TlGa3AlAs5 (space group R3m, No. 160), keeping the TlGa3AlP5 lattice by WC => calculated bandgap energy 0.00 eV
β-Ag2Te (space group P21/c), +4.5% biaxial strain in the (001) plane, other dimensions held by PET-OMat-S (machine-learned potential) => strain-induced change in total energy 27.58 meV per atom, average in-plane stress (tensile positive) 3.214 GPa
Pt2Pd3Ge2Sn3 (space group P3m1, No. 156), at 6 GPa by optB88-vdW => volume per atom 20.2 Å3/atom
SrCaRu2O6 (space group I-42m), -2.4% biaxial strain in the (001) plane by r2SCAN (remark: doubtful: the average over energy may be far from the value at the Fermi level itself, and can even change the other way) => DOS within ~0.2 eV of EF 0.254 states/eV per atom
ordered As2S1.5Se1.5 (space group Cm, No. 8), (100) biaxial strain, ε = -2.25% by PBE+D3(BJ) => strain-induced change in total energy 8.302 meV per atom, average in-plane stress (tensile positive) -2.605 GPa
indium gallium zinc oxide (InGaZnO4) (space group R3m, No. 160), (0001) biaxial strain, ε = +0.75% by PBE => calculated bandgap energy 1.11 eV; vs measured: unstrained InGaZnO4 (phase not stated): band gap = 3.4 eV
Sn2Ge2SeTe3 (space group Cm, No. 8) by PET-OMat-S (machine-learned potential) => shear modulus (VRH average) 16.76 GPa, E_VRH 42.06 GPa
In2GaAlO6 (space group R3, No. 146) by PBE+D3 => harmonic average of the effective mass of holes over crystal directions 1.717 mₑ
Cr2PBr2I (space group Pmm2, No. 25), non-spin-polarized by LDA => DOS within ~0.2 eV of EF 1.338 states/eV per atom
M'-type lutetium orthotantalate by PBEsol => E_form -3.40 eV/atom
CaPbPt3O8 (space group R3m, No. 160), +3% strain applied along the [11-20] axis by LDA => unit-cell parameter a 6.240 angstrom, cell length c 15.34 angstrom, density 9.064 g/cc, mean nearest-neighbour distance 2.062 angstrom, smallest first-neighbour distance of platinum 2.004 angstrom, longest Pt–neighbour distance in the first coordination sphere 2.042 angstrom
LaPt3B (space group P6/mmm, No. 191), (0001) biaxial strain, ε = -1.6% by r2SCAN => unit-cell parameter a 5.364 angstrom, cell length c 6.990 angstrom, density 14.01 g/cc, mean nearest-neighbour distance 2.420 angstrom, smallest first-neighbour distance of platinum 2.227 angstrom, longest Pt–neighbour distance in the first coordination sphere 2.227 angstrom
cadmium dichloride (CdCl2), 2D sheet by PBEsol+D3 => VBM depth below vacuum 7.92 eV
In2GeSiO7 (space group Cm, No. 8) by SCAN => electron band mass 0.32 mₑ
W3Ru (space group P2/m, No. 10) by PBE => mean Ru-site bond distance (CN = 8) 2.736 angstrom
Cd3ZnSeTe3 (space group R3m) by r2SCAN => calculated smallest valence-to-conduction band gap at the same k-point 0.852 eV